transition-state theory on optB88-vdW//r2SCAN+rVV10 run on a-SiO₂ with a surface OH coverage of 4.1 per nm², reaction [C4H9O3P]H* + Hf(NMe2)4 → [C4H9O3P]Hf(NMe2)3* + HNMe2 (Hf(NMe2)4 = tetrakis(dimethylamido)hafnium) at a full inhibitor layer of butylphosphonic acid (bound by BuPO3H2 + OH* → PC4H10O3* + H2O; 3.4 per nm²), less one molecule per cell,, 1.45 nm² cell, gas at 10 Pa (remark: not checked against measurements; a chelated product may be lower; an upper limit; one patch of a glass that a learned potential made; the slab has a lower form; with estimated vibrations) finished: EA (Arrhenius) for volatile product desorption at 250 °C = 0.94 eV, log10 k in s⁻¹ for the product desorption step at 250 °C = 7.8
transition-state theory on HSE06-D3(BJ)//r2SCAN+rVV10 run on a-HfO₂ with a surface OH coverage of 6.7 per nm², reaction O-H* + Hf(MeCp)2Me(OMe) → O-Hf(MeCp)2Me* + MeOH (Hf(MeCp)2Me(OMe) = methoxo(methyl)bis(methylcyclopentadienyl)hafnium) at a full inhibitor layer of aniline (bound by aniline + OH* → C6H6N* + H2O; 4.2 per nm²), less one molecule per cell,, 1.19 nm² cell, gas at 10 Pa (remark: not checked against measurements; a surface atom is drawn up, over an unknown barrier; one patch of a glass that a learned potential made; with estimated vibrations) finished: EA (Arrhenius) for volatile product desorption at 250 °C = 0.30 eV, log10 k in s⁻¹ for the product desorption step at 250 °C = 12.8
transition-state theory on rev-vdW-DF2//r2SCAN+rVV10 run on hydroxylated monoclinic ZrO₂(-111) with 4.5 bridging OH nm⁻², reaction C4H9O2* + H2O → C4H10O2 + OH* at a full inhibitor layer of butanal (bound by butanal + H* → C4H9O*; 3.0 per nm²), 1.33 nm² cell, gas at 10 Pa (remark: r2SCAN+rVV10 missed its lab check on layers' densities and losses) finished: EA (Arrhenius) for volatile product desorption at 250 °C = 1.27 eV, log10 k in s⁻¹ for the product desorption step at 250 °C = 6.6
transition-state theory on r2SCAN+rVV10 run on bare Cu(111), reaction C4H9S* + NH3 → BuSH + NH2* at a full inhibitor layer of butanethiol (bound by BuSH → C4H9S* + ½ H2; 6.1 per nm²), 1.48 nm² cell, gas at 10 Pa (remark: this method missed its lab check on layers' densities and losses) finished: EA (Arrhenius) for volatile product desorption at 250 °C = 0.80 eV, log₁₀ of the Arrhenius prefactor for desorption of the gaseous reaction product, in s⁻¹, at 250 °C = 18.2, log10 k in s⁻¹ for the product desorption step at 250 °C = 10.5
transition-state theory on r2SCAN+rVV10 run on a-TiO₂ with a surface OH coverage of 4.1 per nm², reaction O-H* + MoO2Cl2 → O-MoO2Cl* + HCl, 1.46 nm² cell, gas at 10 Pa (remark: not checked against measurements; one patch of a glass that a learned potential made) finished: EA (Arrhenius) for volatile product desorption at 250 °C = 0.39 eV, log₁₀ of the Arrhenius prefactor for desorption of the gaseous reaction product, in s⁻¹, at 250 °C = 15.2, log10 k in s⁻¹ for the product desorption step at 250 °C = 11.5
transition-state theory on rev-vdW-DF2//r2SCAN+rVV10 run on a-Ta₂O₅ with a surface OH coverage of 4.7 per nm², reaction O-H* + Hf(MeCp)2Me(OMe) → O-Hf(MeCp)2(OMe)* + CH4 (Hf(MeCp)2Me(OMe) = methoxo(methyl)bis(methylcyclopentadienyl)hafnium), 1.27 nm² cell, gas at 10 Pa (remark: not checked against measurements; one patch of a glass that a learned potential made; the slab has a lower form) finished: EA (Arrhenius) for volatile product desorption at 250 °C = 0.09 eV, log10 k in s⁻¹ for the product desorption step at 250 °C = 12.5
transition-state theory on optB88-vdW//r2SCAN+rVV10 run on pristine C54-TiSi₂(001), reaction [C4H10O3P]H* + Hf(NMe2)4 → [C4H10O3P]Hf(NMe2)3* + HNMe2 (Hf(NMe2)4 = tetrakis(dimethylamido)hafnium) at a full inhibitor layer of butylphosphonic acid (bound by BuPO3H2 → PC4H10O3* + H*; 3.8 per nm²), 1.57 nm² cell, gas at 10 Pa (remark: not checked against measurements; other bonds change too; the slab has a lower form; with estimated vibrations) finished: EA (Arrhenius) for volatile product desorption at 250 °C = 0.93 eV, log10 k in s⁻¹ for the product desorption step at 250 °C = 9.6
transition-state theory on rev-vdW-DF2//r2SCAN+rVV10 run on amorphous Si₂N₂O (1.7 NH₂/nm², 3.4 OH/nm², 3.4 NH/nm²), reaction NH2* + aniline → NHPh* + NH3, 1.18 nm² cell, gas at 10 Pa (remark: not checked against measurements; its edge-sharing tetrahedra may be unusually reactive; one patch of a glass that a learned potential made; the slab has a lower form) finished: EA (Arrhenius) for volatile product desorption at 250 °C = 0.26 eV, log10 k in s⁻¹ for the product desorption step at 250 °C = 12.3
transition-state theory on optB88-vdW//r2SCAN+rVV10 run on bare NiAl(110) slab, reaction [C6H6N]* + MoCl5 → Cl* + [C6H6N]MoCl4 at a full inhibitor layer of aniline (bound by aniline → C6H6N* + ½ H2; 4.3 per nm²), 0.92 nm² cell, gas at 10 Pa (remark: not checked against measurements; other bonds change too; with estimated vibrations) finished: EA (Arrhenius) for volatile product desorption at 400 °C = 1.15 eV, log10 k in s⁻¹ for the product desorption step at 400 °C = 10.4
transition-state theory on HSE06-D3(BJ)//r2SCAN+rVV10 run on a-Al₂O₃ with a surface OH coverage of 7.2 per nm², reaction O-H* + MoOCl4 → O-MoOCl3* + HCl at a full inhibitor layer of acetylacetone (enol) (bound by Hacac + OH* → C5H7O2* + H2O; 3.6 per nm²), less one molecule per cell,, 1.11 nm² cell, gas at 10 Pa (remark: not checked against measurements; one patch of a glass that a learned potential made; the slab has a lower form; with estimated vibrations) finished: EA (Arrhenius) for volatile product desorption at 400 °C = 0.15 eV, log10 k in s⁻¹ for the product desorption step at 400 °C = 13.1
transition-state theory on optB88-vdW//r2SCAN+rVV10 run on disordered RuO₂/Ru(0001) with 3.8 OH nm⁻², a stand-in for ruthenium's native oxide, reaction O-H* + Hf(NMe2)4 → O-Hf(NMe2)3* + HNMe2 (Hf(NMe2)4 = tetrakis(dimethylamido)hafnium), 1.57 nm² cell, gas at 10 Pa (remark: not checked against measurements; its electronic state is in doubt; one patch of a glass that a learned potential made) finished: EA (Arrhenius) for volatile product desorption at 250 °C = 0.72 eV, log10 k in s⁻¹ for the product desorption step at 250 °C = 11.7
transition-state theory on r2SCAN+rVV10 run on amorphous Si3N4 with 4.3 NH2 and 4.3 NH per nm², carrying the product of N-H* + MoF6 → N-MoF5* + HF, reaction MoF5* + H2 → MoHF4* + HF, 1.16 nm² cell, gas at 10 Pa (remark: not checked against measurements; its edge-sharing tetrahedra may be unusually reactive; one patch of a glass that a learned potential made; the precursor's own reaction is doubtful; the slab has a lower form) finished: EA (Arrhenius) for volatile product desorption at 250 °C = 0.64 eV, log₁₀ of the Arrhenius prefactor for desorption of the gaseous reaction product, in s⁻¹, at 250 °C = 15.7, log10 k in s⁻¹ for the product desorption step at 250 °C = 9.5
transition-state theory on optB88-vdW//r2SCAN+rVV10 run on TiN(111) terminated by a full O overlayer where the next N plane would sit, with one H per three O, reaction O-H* + MoOCl4 → O-MoOCl3* + HCl, 0.93 nm² cell, gas at 10 Pa (remark: not checked against measurements; with estimated vibrations) finished: EA (Arrhenius) for volatile product desorption at 250 °C = 0.46 eV, log10 k in s⁻¹ for the product desorption step at 250 °C = 10.5
transition-state theory on optB88-vdW//r2SCAN+rVV10 run on native oxide of tungsten, modeled as amorphous WO₃ with 4.1 OH per nm², reaction C2H3O2* + H* → AcOH at a full inhibitor layer of acetic acid (bound by AcOH + OH* → C2H3O2* + H2O; 3.4 per nm²), 1.46 nm² cell (remark: r2SCAN+rVV10 missed its lab check on layers' densities and losses; one patch of a glass that a learned potential made) finished: EA (Arrhenius) for volatile product desorption at 250 °C = 0.72 eV, log10 k in s⁻¹ for the product desorption step at 250 °C = 11.3
transition-state theory on HSE06-D3(BJ)//r2SCAN+rVV10 run on hydroxylated h-La₂O₃(0001) with 10.0 OH nm⁻², reaction O-H* + SiMe3(NMe2) → O-SiMe3* + HNMe2 (SiMe3(NMe2) = (dimethylamino)trimethylsilane), 1.20 nm² cell, gas at 10 Pa (remark: not checked against measurements; the slab has a lower form; the surface has many forms, and lower ones may exist) finished: EA (Arrhenius) for volatile product desorption at 250 °C = 0.61 eV, log10 k in s⁻¹ for the product desorption step at 250 °C = 10.4
transition-state theory on r2SCAN+rVV10 run on Cu2O(100) with 5.6 bridging OH per nm² (a model of copper's native oxide), reaction O-H* + MoOF4 → O-MoOF3* + HF, 1.43 nm² cell, gas at 10 Pa (remark: not checked against measurements) finished: EA (Arrhenius) for volatile product desorption at 250 °C = 0.50 eV, log₁₀ of the Arrhenius prefactor for desorption of the gaseous reaction product, in s⁻¹, at 250 °C = 15.5, log10 k in s⁻¹ for the product desorption step at 250 °C = 10.7
transition-state theory on ωB97M-V//r2SCAN+rVV10 run on H-passivated Si(110) with a single H bonded to every outermost Si atom, reaction Si-H* + Si2H6 → Si-SiH3* + SiH4, 1.25 nm² cell, gas at 10 Pa (remark: not checked against measurements) finished: EA (Arrhenius) for volatile product desorption at 250 °C = 0.08 eV, log10 k in s⁻¹ for the product desorption step at 250 °C = 12.5